{"compound": "silicon", "system": "Zn_Si-Fe_i pair, charge -1, spin 3/2, about C3v symmetry, nucleus: Si with 4 Si at 2.35 to 2.39 Å and 1 Fe at 2.80 Å, 2.8 Å from the atom with the most spin, mean of 3 alike", "method": "PBEsol on HSE06 geometries", "remark": "the isotropic part lacks core polarization", "isotropic hyperfine interaction with the ²⁹Si nucleus [MHz]": -6.81, "²⁹Si anisotropic HFCC A_aniso (A∥ = A_iso + 2A_aniso) [MHz]": 0.56}